DFT results

Ba3In6Al6Si6O32F2 (space group P-1) by DFT-r2SCAN => mean atomic volume 13.9 A^3/atom
PdSn2 (space group Fm-3m) by DFT-r2SCAN => bulk modulus 90 GPa
LiZn7Ni7AlO16 (space group R3m) by r2SCAN+U => modulus of elasticity in shear 84 GPa, Young's modulus (Y) 221 GPa
KNaCa3Co8Ge8 (space group I4mm) by r2SCAN+rVV10 => modulus of elasticity in shear 37 GPa, Young's modulus (Y) 88 GPa